amorphous InGaZnO4 (cooled at 3 K/ps), Zn atom (bonded to 4 O; 3.47 Å from the defect) at interstitial H (charge +1; as a hydroxyl; nearest metals In at 2.5 Å, In at 2.7 Å, In at 2.7 Å, Zn at 2.7 Å and Ga at 2.7 Å) by HSE06 on r2SCAN geometries (remark: such values missed their lab check; a learned potential made the glass) => quadrupole coupling C_Q of ⁶⁷Zn 25.7 MHz